Q: What does r2SCAN+rVV10 give for the Sn(100)/tetragonal GeO₂(110) interface (remark: this method failed a lab check: work of separation)?
A: The interface separation energy is 1.03 J/m^2.

Task: estimate the r2SCAN+rVV10 with HSE06 band edges result for Im-3m Ta(110) on Pnma GeS(100) (remark: this method failed a lab check: a barrier's change between two metals on one substrate).
Answer: E_c − E_F at the interface 1.61 eV and E_F − E_v at the interface 0.08 eV

Q: What does r2SCAN+rVV10 with HSE06 band edges give for a K₂Se₃(110)/tetragonal PbTiO₃(100) heterostructure?
A: The VBO (K₂Se₃ − PbTiO₃) is 0.99 eV and the CBO (K₂Se₃ − PbTiO₃) is -0.38 eV.

Q: What does dielectric-dependent PBE0 give for a-Hf₀.₆Y₀.₄O₁.₈ on 4H-SiC (remark: a learned potential made the glass)?
A: The calculated band gap of the dielectric is 6.222 eV.

Q: What does DFT (r2SCAN) give for the MgCu₂/SiGe(110) metal-semiconductor junction?
A: The energy per unit interface area is 0.77 J/m^2.

Q: What does r2SCAN+rVV10 with HSE06 band edges give for a NaN₃(011̄2)/ScAlO₃(001) heterostructure?
A: The VBO (NaN₃ − ScAlO₃) is -0.25 eV and the CBO (NaN₃ − ScAlO₃) is -1.55 eV.

Q: What does r2SCAN with HSE06 band edges give for a-HfO₂ with an In₃La overlayer (remark: a learned potential made the glass; doubtful)?
A: The E_F − E_v at the interface is 4.444 eV.

Task: estimate the DFT (r2SCAN) result for crystalline Ta3MoN4 on amorphous ZrO2 with 2 O/nm² between them (remark: a learned potential made the glass; this method failed its lab check).
Answer: effective work function of the metal on the dielectric 4.999 eV

Q: What does r2SCAN with HSE06 band edges give for a-HfO₂ with a crystalline AlRu overlayer, with 7 O/nm² at the interface (remark: a learned potential made the glass; doubtful)?
A: The E_F − E_v at the interface is 3.629 eV.

Q: What does r2SCAN+rVV10 with HSE06 band edges give for a ZnSiO₃(110)/RuSi(100) heterostructure?
A: The VBO (ZnSiO₃ − RuSi) is -3.67 eV and the CBO (ZnSiO₃ − RuSi) is 1.18 eV.

Task: estimate the a dielectric-dependent hybrid+SOC result for the Ba₀.₅Pb₀.₅TiO₃/KNbO₃ heterojunction, pseudomorphic on KNbO₃(001) (remark: this method failed a lab check: barrier for electrons).
Answer: CBO (KNbO₃ − Ba₀.₅Pb₀.₅TiO₃) -0.381 eV

Q: What does dielectric-dependent PBE0 give for a-Ca₀.₇Si₀.₃O₀.₉₅N₀.₂₄ on GaN (remark: a learned potential made the glass)?
A: The calculated band gap of the dielectric is 4.813 eV.

Task: estimate the r2SCAN+rVV10 result for the ZrSiSe(001)/Sc₂S₃(001) interface.
Answer: shortest nearest-neighbour distance across the interface 3.16 Å and interface dipole barrier -0.15 eV

Q: What does DFT (r2SCAN) give for Ga_Ge substitutional impurity at the NiGe(212)∥Ge(001) interface (1.55×10¹⁴ atoms/cm²) (remark: the Fermi level reaches a band edge; an idealized interface; this method failed its lab check)?
A: The Schottky barrier height for electrons is 0.36 eV and the valence-band Schottky barrier is 0.00 eV.

Task: estimate the r2SCAN+rVV10 result for the V₃B₄(001)/SnF₃(100) interface.
Answer: shortest nearest-neighbour distance across the interface 1.90 Å and interface dipole barrier -0.63 eV

Q: What does r2SCAN+rVV10 give for the Fe₃Si(110)/La₂Zr₂O₇(110) interface (remark: this method failed a lab check: work of separation)?
A: The interface separation energy is 0.89 J/m^2.

Task: estimate the DFT (r2SCAN) result for amorphous SiO₂/largely crystalline HfO₂ with a layer of Pr oxide (remark: a learned potential made the glass).
Answer: threshold voltage shift ΔV_th -0.682 V, increase in stack thickness 2.849 Å and relative energy per cation (crystalline oxide = 0) -0.422 eV

Q: What does DFT (r2SCAN) give for the Ti₅Si₃/InAlP₂(110) metal-semiconductor junction?
A: The energy per unit interface area is 0.58 J/m^2.

Q: What does r2SCAN+rVV10 give for a Pd(111) coating on MgTiO₃(101̄4) (remark: this method failed a lab check: a work of adhesion's change between two substrates)?
A: The work of interfacial separation per unit area is 1.09 J/m^2, the adhesion work (no more than twice the surface energy of the metal) is 1.09 J/m^2 and the wetting angle is 115 deg.

Q: What does DFT (r2SCAN) give for Cr3Re on amorphous SiO2 (remark: a learned potential made the glass)?
A: The effective work function of the metal on the dielectric is 4.038 eV and the vacuum work function of the electrode cleaved from the insulator is 4.097 eV.

Q: What does r2SCAN+rVV10 with HSE06 band edges give for a Bi(0001) coating on CaZrO₃(001)?
A: The E_c − E_F at the interface is 2.37 eV.

Task: estimate the r2SCAN with HSE06 band edges result for the IrSi/Si(001) metal-semiconductor junction, with S segregated at the interface (remark: this method failed its lab check).
Answer: E_c − E_F at the interface 0.52 eV and E_F − E_v at the interface 0.60 eV

Task: estimate the r2SCAN+rVV10 with HSE06 band edges result for a SnS₂(0001)/SrO(100) heterostructure.
Answer: VBO (SnS₂ − SrO) -1.25 eV and CBO (SnS₂ − SrO) -3.75 eV

Q: What does r2SCAN+rVV10 give for the hexagonal GaN(101̄0)/6H SiC(0001)A interface, lattice match 2?
A: The interface separation work (W_sep) is 3.91 J/m^2, the smallest atom-to-atom distance between the two slabs is 1.77 Å and the interface dipole potential step is 0.32 eV.

Q: What does DFT (r2SCAN) give for LaCu2 on AlGaSb2(001)?
A: The energy per unit interface area is -0.93 J/m^2.

Q: What does r2SCAN+rVV10 give for P-6m2 LiPd(10-11) on Fd-3m La2Hf2O7(110)?
A: The shortest nearest-neighbour distance across the interface is 1.90 Å and the interface dipole barrier is 0.75 eV.

Task: estimate the r2SCAN+rVV10 with HSE06 band edges result for monolayer PtTe2 on NiTe2 (remark: this method failed a lab check: a barrier's change between two contacts, against spectra).
Answer: E_c − E_F at the interface 0.623 eV and E_F − E_v at the interface 0.028 eV

Q: What does DFT (r2SCAN) give for the W/AlSb(110) metal-semiconductor junction?
A: The energy per unit interface area is 1.69 J/m^2.

Task: estimate the DFT (r2SCAN) result for a-Al₂O₃ with a largely disordered IrZr overlayer, with 4.5 O/nm² at the interface (remark: a learned potential made the glass; this method failed its lab check).
Answer: effective work function of the metal on the dielectric 4.150 eV

Q: What does r2SCAN+rVV10 with HSE06 band edges give for an Ag₂SiS₃(001)/ScAuSn(100) heterostructure?
A: The VBO (Ag₂SiS₃ − ScAuSn) is -2.21 eV and the CBO (Ag₂SiS₃ − ScAuSn) is 0.14 eV.

Q: What does r2SCAN+rVV10 give for the YCu₅(101̄0)/KO(111) interface?
A: The shortest nearest-neighbour distance across the interface is 2.03 Å and the interface dipole barrier is 2.90 eV.

Task: estimate the r2SCAN+rVV10 result for the Ba₂TiO₄(101̄)/NdN(100) interface.
Answer: interface separation energy 1.12 J/m^2, shortest nearest-neighbour distance across the interface 2.19 Å and interface dipole barrier -0.48 eV